hybrid DFT (HSE06) gives La2PtAu (#166) an elastic constant C13 of 53.95 GPa, an elastic constant C33 of 83.35 GPa, an elastic constant C44 of 26.99 GPa, a Poisson's ratio (Voigt–Reuss–Hill average) of 0.348, a vL (polycrystal) of 3.088 km s⁻¹ and an isotropic aggregate VS of 1.490 km s⁻¹.
DFT-PBEsol predicts that CsRhSe2 (#164) has an elastic constant C13 of 34.21 GPa, an elastic constant C33 of 98.27 GPa, an elastic constant C44 of 27.65 GPa, a Poisson's ratio (Voigt–Reuss–Hill average) of 0.277, a vL (polycrystal) of 3.905 km s⁻¹ and an isotropic aggregate VS of 2.169 km s⁻¹.
DFT (LDA) predicts that CaMgSe2 (R-3m) has an elastic constant C13 of 39.99 GPa, an elastic constant C33 of 110.0 GPa, an elastic constant C44 of 42.50 GPa, a Poisson's ratio (Voigt–Reuss–Hill average) of 0.246, a vL (polycrystal) of 5.216 km s⁻¹ and an isotropic aggregate VS of 3.027 km s⁻¹.
DFT-PBEsol predicts that AlGa4N5 (#87) has an elastic constant C13 of 172.7 GPa, an elastic constant C33 of 373.3 GPa, an elastic constant C44 of 230.8 GPa, a Poisson's ratio (Voigt–Reuss–Hill average) of 0.220, a vL (polycrystal) of 8.201 km s⁻¹ and an isotropic aggregate VS of 4.912 km s⁻¹.
DFT (r2SCAN) gives RuIr2 (#164) an elastic constant C13 of 175.3 GPa, an elastic constant C33 of 733.4 GPa, an elastic constant C44 of 210.1 GPa, a Poisson's ratio (Voigt–Reuss–Hill average) of 0.234, a vL (polycrystal) of 5.963 km s⁻¹ and an isotropic aggregate VS of 3.512 km s⁻¹.
DFT-PBEsol predicts that AuAg2In (#119) has an elastic constant C13 of 111.2 GPa, an elastic constant C33 of 131.1 GPa, an elastic constant C44 of 43.29 GPa, a ħω_p (directional average) of 8.505 eV, an in-plane Drude plasma frequency of 8.330 eV and a c-axis Drude plasma frequency of 8.846 eV.
r2SCAN+D3(BJ) gives Ba2CuZn (#160) an elastic constant C13 of 8.28 GPa, an elastic constant C33 of 20.47 GPa, an elastic constant C44 of 3.39 GPa, a Poisson's ratio (Voigt–Reuss–Hill average) of 0.351, a vL (polycrystal) of 2.220 km s⁻¹ and an isotropic aggregate VS of 1.063 km s⁻¹.
hybrid DFT (HSE06) predicts that WRu2Ni (#123) has an elastic constant C13 of 268.5 GPa, an elastic constant C33 of 472.0 GPa, an elastic constant C44 of 226.7 GPa, a Poisson's ratio (Voigt–Reuss–Hill average) of 0.272, a vL (polycrystal) of 6.309 km s⁻¹ and an isotropic aggregate VS of 3.533 km s⁻¹.
DFT-PBEsol gives HfZr2Au (#123) an elastic constant C13 of 110.1 GPa, an elastic constant C33 of 157.7 GPa, an elastic constant C44 of 78.98 GPa, a Poisson's ratio (Voigt–Reuss–Hill average) of 0.322, a vL (polycrystal) of 4.129 km s⁻¹ and an isotropic aggregate VS of 2.116 km s⁻¹.
rev-vdW-DF2 predicts that LiGaS2 (#122) has an elastic constant C13 of 39.77 GPa, an elastic constant C33 of 63.91 GPa, an elastic constant C44 of 33.74 GPa, a Poisson's ratio (Voigt–Reuss–Hill average) of 0.294, a vL (polycrystal) of 5.052 km s⁻¹ and an isotropic aggregate VS of 2.728 km s⁻¹.
DFT-PBEsol gives Co5Al2 (#166) an elastic constant C13 of 105.2 GPa, an elastic constant C33 of 383.1 GPa, an elastic constant C44 of 62.50 GPa, a largest on-site spin moment of 1.673 μ_B, a Poisson's ratio (Voigt–Reuss–Hill average) of 0.350 and a vL (polycrystal) of 6.209 km s⁻¹.
DFT-PBEsol gives LaBiO2Te (#107) an elastic constant C13 of 43.75 GPa, an elastic constant C33 of 97.49 GPa, an elastic constant C44 of 21.50 GPa, a Poisson's ratio (Voigt–Reuss–Hill average) of 0.302, a vL (polycrystal) of 3.808 km s⁻¹ and an isotropic aggregate VS of 2.028 km s⁻¹.
DFT-PBEsol predicts that TaRhAu2 (#123) has an elastic constant C13 of 211.5 GPa, an elastic constant C33 of 270.0 GPa, an elastic constant C44 of 94.71 GPa, a ħω_p (directional average) of 4.296 eV, an in-plane Drude plasma frequency of 4.230 eV and a c-axis Drude plasma frequency of 4.427 eV.
DFT-PBEsol predicts that SnHfO3 (#160) has an elastic constant C13 of 82.63 GPa, an elastic constant C33 of 158.6 GPa, an elastic constant C44 of 51.83 GPa, a Poisson's ratio (Voigt–Reuss–Hill average) of 0.311, a vL (polycrystal) of 5.064 km s⁻¹ and an isotropic aggregate VS of 2.650 km s⁻¹.
DFT-PBEsol predicts that NaCa2PO (#123) has an elastic constant C13 of 18.60 GPa, an elastic constant C33 of 145.4 GPa, an elastic constant C44 of 39.81 GPa, a Poisson's ratio (Voigt–Reuss–Hill average) of 0.194, a vL (polycrystal) of 7.030 km s⁻¹ and an isotropic aggregate VS of 4.332 km s⁻¹.
DFT-PBEsol gives CdAgPO4 (I-4) an elastic constant C13 of 64.23 GPa, an elastic constant C33 of 58.65 GPa, an elastic constant C44 of 13.16 GPa, a Poisson's ratio (Voigt–Reuss–Hill average) of 0.431, a vL (polycrystal) of 4.018 km s⁻¹ and an isotropic aggregate VS of 1.401 km s⁻¹.
SG4 gives KCuC2 (#123) an elastic constant C13 of 1.02 GPa, an elastic constant C33 of 349.2 GPa, an elastic constant C44 of 2.30 GPa and a Poisson's ratio (Voigt–Reuss–Hill average) of 0.283.
HISS gives ScPtPd2 (#123) an elastic constant C13 of 131.4 GPa, an elastic constant C33 of 235.0 GPa, an elastic constant C44 of 99.43 GPa, a Poisson's ratio (Voigt–Reuss–Hill average) of 0.316, a vL (polycrystal) of 4.745 km s⁻¹ and an isotropic aggregate VS of 2.460 km s⁻¹.
hybrid DFT (HSE06) gives YIrH6 (#166) an elastic constant C13 of 44.64 GPa, an elastic constant C33 of 150.9 GPa, an elastic constant C44 of 34.83 GPa, a Poisson's ratio (Voigt–Reuss–Hill average) of 0.258, a vL (polycrystal) of 4.578 km s⁻¹ and an isotropic aggregate VS of 2.616 km s⁻¹.
DFT-PBEsol gives CaSn2S3 (#164) an elastic constant C13 of 47.61 GPa, an elastic constant C33 of 94.31 GPa, an elastic constant C44 of 49.94 GPa, a Poisson's ratio (Voigt–Reuss–Hill average) of 0.269, a vL (polycrystal) of 4.934 km s⁻¹ and an isotropic aggregate VS of 2.774 km s⁻¹.
DFT (LDA) gives Ta3Mg (#123) an elastic constant C13 of 101.2 GPa, an elastic constant C33 of 141.4 GPa, an elastic constant C44 of 82.51 GPa, a Poisson's ratio (Voigt–Reuss–Hill average) of 0.277, a vL (polycrystal) of 4.158 km s⁻¹ and an isotropic aggregate VS of 2.309 km s⁻¹.
rVV10 gives TaWV2S8 (#156) an elastic constant C13 of 11.22 GPa, an elastic constant C33 of 56.64 GPa, an elastic constant C44 of 8.84 GPa, a largest on-site spin moment of 0.836 μ_B and a Poisson's ratio (Voigt–Reuss–Hill average) of 0.275.
DFT-PBEsol gives GaGe2P (I-42d) an elastic constant C13 of 46.88 GPa, an elastic constant C33 of 110.4 GPa, an elastic constant C44 of 57.99 GPa, a Poisson's ratio (Voigt–Reuss–Hill average) of 0.226, a Vickers hardness (empirical model) of 6.985 GPa and a vL (polycrystal) of 5.260 km s⁻¹.
DFT-PBEsol gives PdIn2 (#123) an elastic constant C13 of 76.30 GPa, an elastic constant C33 of 159.1 GPa, an elastic constant C44 of 18.05 GPa, a ħω_p (directional average) of 6.949 eV, an in-plane Drude plasma frequency of 6.699 eV and a c-axis Drude plasma frequency of 7.425 eV.